Calculated properties

Q: What does hybrid DFT (HSE06) give for Sn substituting for Hf (Sn<sub>Hf</sub>) (13-fold site) in Hf<sub>5</sub>Te<sub>4</sub> (I4/m) (substituted fraction x = 1/15)?
A: The density of states N(E) averaged over approximately E<sub>F</sub> ± 0.4 eV is 0.419 states/eV per atom.

Q: What does HISS give for the (10-10) surface of CoO (P6<sub>3</sub>mc) (9.3 Å thick) (remark: not the ground state)?
A: The net magnetic moment μ is 1.50 μ_B/atom.

Q: What does DFT (r2SCAN) give for the (100) surface of Au<sub>3</sub>Cu (I4/mmm) (7.9 Å thick)?
A: The surface energy σ is 1.19 J/m^2.

Q: What does HSEsol+SOC give for the (010) surface of ZrGe (Cmcm) (10.1 Å thick)?
A: The computed E<sub>g</sub> is 0.00 eV.
Measurements on bulk ZrGe (Pnma) find a band gap of 0 eV (metallic, no gap).

Task: estimate the DFT (LDA) result for LaPdGeN (P4/nmm) (remark: doubtful: it includes the strain energy of another functional's geometry).
Answer: formation enthalpy -1.09 eV atom⁻¹

Q: What does PET-OMat-S (machine-learned potential) give for a neutral interstitial B atom (B<sub>i</sub>) in Be<sub>17</sub>Ta<sub>2</sub> (R-3m) (Be-rich limit, 38-atom supercell)?
A: The defect formation enthalpy ΔH<sub>f</sub> is 2.04 eV.

Q: What does hybrid DFT (HSE06) give for an isolated sheet of Ge<sub>2</sub>SbS<sub>3</sub> (P2<sub>1</sub>/m) (2L)?
A: The computed E<sub>g</sub> is 0.00 eV.

Q: What does PET-OMat-S (machine-learned potential) give for Ta<sub>5</sub>Nb<sub>3</sub>N<sub>6</sub> (C2/m)?
A: The bulk modulus K is 286 GPa.

Q: What does DFT-PBEsol give for a neutral vacant Ir site (Va<sub>Ir</sub>) in Mg<sub>3</sub>Y<sub>4</sub>Ir (P4/mmm) (32-site supercell)?
A: The density of states N(E) averaged over approximately E<sub>F</sub> ± 0.4 eV is 0.904 states/eV per atom.

Q: What does DFT (r2SCAN) give for a neutral P interstitial in SrGeP2O8 (C2/c) (48-atom cell)?
A: The total spin moment per cell is 1 μB and the highest spin magnetic moment among all atomic sites is 0.172 μB.

Q: What does DFT-PBEsol give for a (101) film of Rh5Zn (about 10 Å thick ({331} on the underlying cubic axes), with Co for the outermost Rh)?
A: The average nearest-neighbor distance is 2.524 Å, the thickness between the outermost atoms is 9.063 Å and the substituent–host NN distance in the slab is 2.416 Å.

Task: estimate the PET-OMAD-S+D3(BJ) (machine-learned potential) result for As substituting for S (As<sub>S</sub>) (site 3 of 4) in Cd<sub>5</sub>HgS<sub>4</sub>Te<sub>2</sub> (P1) (substituted fraction x = 1/16).
Answer: energy of substitution 1.96 eV